DFT results

Ga$_4$HgP$_4$Se (space group No. 160), temperature: 300 by Boltzmann equation in PET-MAD, on a structure that the potential relaxed and DFT didn't => relative coherence contribution to the lattice thermal conductivity at 300 K (BTE, machine-learned potential) 1.49 %, Γ$_{4ph}$/Γ$_{total}$ of heat-carrying modes (300 K, BTE, ML potential) 13.2 %, cutoff MFP giving half of the total lattice thermal conductivity at 300 K by the BTE with a machine-learned force field 32.2 nm, BTE-calculated a-axis lattice thermal conductivity κ$_L$ at T = 300 K using a machine learning potential (MLP) 7.99 W/(m K), κ$_{lat}$ along the b axis at 300 K from the phonon Boltzmann equation with a machine-learned potential 7.99 W/(m K), κ$_L$,c(300 K) from MLIP + phonon BTE 2.76 W/(m K)
RuO$_2$ (space group No. 141), (116) face by DFT-r2SCAN => γ$_{surf}$ 1.1 J/m^2
ZrTi3N (space group Pm-3m) by DFT-r2SCAN => K$_0$ 154 GPa
GeV$_2$O$_6$ (space group No. 2) by Boltzmann equation in the hybrid HSE06 (remark: without scattering by spins) => ratio of maximum to minimum directional lattice thermal conductivity at 300 K from the Boltzmann transport equation with HSE06 2.43, smallest principal value of the HSE06 BTE lattice thermal conductivity tensor at 300 K 7.90 W/(m K), directionally averaged HSE06 κ$_L$ at 300 K 12.75 W/(m K)
BaMn2O4 (space group Pbcm) by HSE06, on the structure from r2SCAN+U, of the electrons alone, at long wavelengths => refractive index (RI) 2.141, optical anisotropy Δn 0.184
Ga$_3$Co$_2$ (space group No. 164) by DFT-r2SCAN => square root of the Fermi-surface average of v_F² 4.31 10⁵ m/s, plasma frequency along the a axis 5.04 eV, ω$_p$,b 5.04 eV, c-axis plasma frequency 4.10 eV
Co$_3$FeGe (space group No. 63) by r2SCAN+rVV10 => volume 11 A^3/atom
AgBSe$_2$ (space group No. 122) by DFT-r2SCAN => volume 19 A^3/atom